First-principles data

With DLPNO-CCSD(T)/CBS//B3LYP-D4 plus ωB97M-V/SMD solvation, we obtain for the HF-assisted hydrolysis of the Si–F bond in Si(OH)F2-F in aqueous solution (3 additional explicit water molecules, 1 M etchant, associative mechanism) (remark: this method missed its lab check; in ωB97M-V/SMD it lies below a neighboring minimum, so is no barrier from that side) a Gibbs energy of activation Δ‡G for TS1 measured from the isolated reactants (formation of the Si-O bond, 25 °C) of 38.7 kJ/mol and a free energy of the hydrogen-transfer transition state TS2 with respect to the isolated reactants at 25 °C of 20.5 kJ/mol.
Calculations on the oxidation of the Si-Si bond in the silicon cluster model Si(OH)3-SiH3 by H2O2 in aqueous solution (3 extra explicit H2O, [etchant] = 1 M, multistep oxidation pathway) with LC-ωPBE-D3(BJ)/SMD//B3LYP-D4 (remark: this method missed its lab check; in ωB97M-V/SMD it lies below a neighboring minimum, so is no barrier from that side) yield a ΔG‡(TS1) vs. separated reactants (Si–O formation + H transfer, 25 °C) of 73.6 kJ/mol and a free energy of the hydrogen-transfer transition state TS2 with respect to the isolated reactants at 25 °C of 69.4 kJ/mol.
Calculations on Si(OH)3–OSiH3 + H2O (aqueous Si–O cleavage, SiO2 cluster model) (associative route in pure H₂O, 3 explicit waters in addition to the reactants) with ωB97M-V/SMD//B3LYP-D4 (remark: this method missed its lab check; in ωB97M-V/SMD it lies below a neighboring minimum, so is no barrier from that side) yield a Gibbs energy of activation Δ‡G for TS1 measured from the isolated reactants (formation of the Si-O bond, 25 °C) of 54.0 kJ/mol, a TS2 free energy vs. free reactants (2 H transfers, 25 °C) of 82.8 kJ/mol and a ΔG‡ for H transfer via TS3 measured from the separated reactants at 25 °C of 79.6 kJ/mol.
With ωB97M-V/C-PCM//B3LYP-D4, we obtain for Ge–Si bond cleavage in Ge(OH)2F-SiH3 (a cluster model of SiGe) by F⁻ in aqueous solution (3 additional explicit water molecules, 1 M etchant, associative mechanism) (remark: this method missed its lab check; in ωB97M-V/SMD it lies below a neighboring minimum, so is no barrier from that side) a Gibbs energy of activation Δ‡G for TS1 measured from the isolated reactants (formation of the Ge-F bond, 25 °C) of 1.9 kJ/mol and a ΔG‡ for H transfer via TS3 measured from the separated reactants at 25 °C of 136.4 kJ/mol.
With ωB97M-V/C-PCM//B3LYP-D4, we obtain for the aqueous cleavage of the Ge-Si bond of Ge(SiH3)2F-SiH3 (a cluster model of SiGe) by water (3 further explicit waters, in pure water, associative path) (remark: this method missed its lab check; no saddle was found, so a constrained structure stands in for it) a Gibbs energy of activation Δ‡G for TS1 measured from the isolated reactants (formation of the Ge-O bond, 25 °C) of 37.3 kJ/mol.
With r2SCAN-D4/SMD//B3LYP-D4, we obtain for the aqueous-phase oxidation of Si(SiH3)F2-SiH3 (a model cluster for silicon) by ClO⁻ at the Si-Si bond (3 extra explicit H2O, [etchant] = 1 M, multistep oxidation pathway) (remark: this method missed its lab check; no saddle was found, so a constrained structure stands in for it) a Gibbs energy of activation Δ‡G for TS1 measured from the isolated reactants (formation of the Si-O bond, 25 °C) of 35.1 kJ/mol.
With DLPNO-CCSD(T)/CBS//B3LYP-D4 plus ωB97M-V/SMD solvation, we obtain for the aqueous SiH3-F + H2O reaction (Si-F cleavage) (associative route in pure H₂O, 3 explicit waters in addition to the reactants) (remark: this method missed its lab check; no saddle was found, so a constrained structure stands in for it; in ωB97M-V/SMD it lies below a neighboring minimum, so is no barrier from that side) a Gibbs energy of activation Δ‡G for TS1 measured from the isolated reactants (formation of the Si-O bond, 25 °C) of 21.1 kJ/mol.
With PBE0-D3(BJ)/SMD//B3LYP-D4, we obtain for the aqueous cleavage of the Si-Si bond of SiH2(OH)-SiH2BH3⁻ (a cluster model of boron-doped silicon) by HF (3 additional explicit water molecules, 1 M etchant, associative mechanism) (remark: this method missed its lab check; in ωB97M-V/SMD it lies below a neighboring minimum, so is no barrier from that side) a G(TS1) − ΣG(isolated reactants) at 25 °C (Si–F bond formation and 2 H transfers) of 68.3 kJ/mol.
Calculations on the aqueous cleavage of the Ge-H bond of GeH(SiH3)F-H (a cluster model of SiGe) by OH⁻ (3 further explicit waters, etchant at 1 mol/L, associative path) with r2SCAN-D4/SMD//B3LYP-D4 (remark: this method missed its lab check; no saddle was found, so a constrained structure stands in for it) yield a Gibbs energy of activation Δ‡G for TS1 measured from the isolated reactants (formation of the Ge-O bond, 25 °C) of 36.2 kJ/mol.
With ωB97M-V/C-PCM//B3LYP-D4, we obtain for the aqueous cleavage of the Mo-O bond of MoO2(OH)-OMoO2OH (a cluster model of MoO3) by HO2⁻ (keeping its O-O bond) (3 further explicit waters, etchant at 1 mol/L, a path on which the metal first binds the new group) (remark: this method missed its lab check; the vibrations don't confirm a saddle; includes the metal's uptake of water; the metal may hold too few waters; forms with a further bridge, which can be much lower, were left out) a Gibbs energy of activation Δ‡G for TS1 measured from the isolated reactants (formation of the Mo-O bond, 25 °C) of -86.2 kJ/mol and a ΔG(TS3, Mo–O cleavage) vs. separated reactants at 25 °C of -80.8 kJ/mol.
With LC-ωPBE-D3(BJ)/SMD//B3LYP-D4, we obtain for the aqueous cleavage of the Si-Br bond of SiH3-Br by water (3 further explicit waters, in pure water, associative path) (remark: this method missed its lab check; no saddle was found, so a constrained structure stands in for it; in ωB97M-V/SMD it lies below a neighboring minimum, so is no barrier from that side) a Gibbs energy of activation Δ‡G for TS1 measured from the isolated reactants (formation of the Si-O bond, 25 °C) of 19.2 kJ/mol.
With LC-ωPBE-D3(BJ)/SMD//B3LYP-D4, we obtain for Ge–H bond cleavage in the germanium cluster model Ge(GeH3)F2-H by HF2⁻ in aqueous solution (3 additional explicit water molecules, 1 M etchant, associative mechanism) (remark: this method missed its lab check; no saddle was found, so a constrained structure stands in for it) a Gibbs energy of activation Δ‡G for TS1 measured from the isolated reactants (formation of the Ge-F bond, 25 °C) of 33.8 kJ/mol.